{"formula": "CaGe3Se4", "sg": "Pm", "xc": "r2SCAN+rVV10", "magnetization M [μB per atom]": 0.00}
{"formula": "Cr2Ca3O7", "sg": "Cmc2_1", "xc": "an independent-particle absorption spectrum (r2SCAN+U)", "photovoltaic efficiency limit for an absorber thickness of 100 nm [%]": 13.7}
{"formula": "Cd4TeS3", "sg": "R3m", "xc": "HSE06", "computed direct gap E_g^dir [eV]": 0.67}
{"formula": "B2 CoZr", "case": "(210) surface plane", "xc": "r2SCAN", "E_vac − E_F [eV]": 3.92}
{"formula": "TaW7", "sg": "P4/mmm", "xc": "PET-MAD, in a cluster expansion on structures that the potential relaxed and DFT didn't", "antisite concentration at 1000 K from a cluster expansion fitted to a machine-learned potential [%]": 87.5, "energy of ordering from the cluster expansion of a machine-learned force field [meV atom⁻¹]": 3}
{"formula": "Ba2PtZn", "sg": "R3m", "case": "(0001) surface", "xc": "r2SCAN+rVV10", "surface energy σ [J m⁻²]": 0.29}
{"formula": "Be2ZnTe3", "sg": "Cc", "case": "(22-1) surface plane", "xc": "r2SCAN+rVV10", "surface energy σ [J m⁻²]": 0.68}
{"formula": "ZnAl2O4 spinel", "sg": "Fd-3m", "xc": "an optimally tuned hybrid (PBE-based, with a spin-orbit correction)", "computed band gap indirectness (E_dir − E_g) from the optimally tuned hybrid [eV]": 0.00}
{"formula": "zinc-blende CaTe", "case": "temperature: 300", "xc": "Boltzmann equation in r2SCAN", "κ_l,avg (300 K, phonon BTE, r2SCAN) [W/m-K]": 3.90, "r2SCAN BTE phonon thermal conductivity κ_ph in the direction of poorest heat conduction at 300 K [W/m-K]": 3.90, "ratio of κ_L in the most conductive direction to that in the least conductive at 300 K (Boltzmann transport, r²SCAN)": 1.00, "r2SCAN Boltzmann-equation mean phonon linewidth relative to frequency at 300 K [%]": 1.58, "proportion of κ_L due to wave-like phonon tunnelling at 300 K (Boltzmann equation, r2SCAN) [%]": 1.44}
{"formula": "Zn3Rh4La2", "sg": "Cmce", "xc": "isotropic Eliashberg theory in r2SCAN", "isotropic Eliashberg T_c (r2SCAN, SOC-corrected where applicable) [K]": 0.2}
{"formula": "C49 HfSi2", "sg": "Cmcm", "xc": "the Boltzmann equation for a metal (on r2SCAN's electron-phonon coupling, with PBEsol's spin-orbit correction)", "electron λ_mfp(300 K) [nm]": 13.4, "phonon-limited electrical resistivity at 300 K [uOhm cm]": 18.20, "r2SCAN resistivity of a square wire of width 8 nm at 300 K, including any spin-orbit correction [uOhm cm]": 30.9, "electron transport relaxation time τ_tr at 300 K (Drude model, r2SCAN, incl. any SOC correction) [fs]": 18.1, "r2SCAN electrical resistivity anisotropy ratio (max/min, including any SOC correction)": 3.18, "electrical resistivity due to phonon scattering at 300 K in the direction of highest conductivity (r²SCAN plus any spin-orbit coupling correction) [uOhm cm]": 12.85, "experiment": "resistivity 62 μΩ cm (bulk material, depends strongly on preparation)"}
{"formula": "CuGeAsTe", "sg": "R3m", "xc": "Boltzmann equation in r2SCAN+rVV10", "mean relative phonon linewidth at 300 K (dispersion-corrected r2SCAN) [%]": 0.8}
{"formula": "IrCeGe3", "sg": "I4mm", "xc": "r2SCAN", "magnetization M [μB per atom]": 0.00}
{"formula": "PbSc2S", "sg": "R-3m", "xc": "r2SCAN", "magnetization M [μB per atom]": 0.00}
{"formula": "Co7Ti4Si6", "sg": "Im-3m", "xc": "r2SCAN", "phonon-limited resistivity at 300 K along the most conductive direction (r2SCAN) [uOhm cm]": 169.16, "resistivity ratio of the least conductive to the most conductive direction at the r2SCAN level": 1.00, "phonon contribution to the resistivity at 77 K (Ziman formula, r2SCAN meta-GGA) [uOhm cm]": 15.94, "r2SCAN relative temperature coefficient of the electron-phonon resistivity, d(ln ρ)/dT, at 300 K [% per K]": 0.402, "Drude mean free time of electrons at 300 K from the r2SCAN functional [fs]": 11.9, "ħω_p (r²SCAN) [eV]": 1.56}
{"formula": "Zn4KSb3O12", "sg": "R3", "case": "(11-20) surface plane", "xc": "r2SCAN", "surface energy σ [J m⁻²]": 1.21}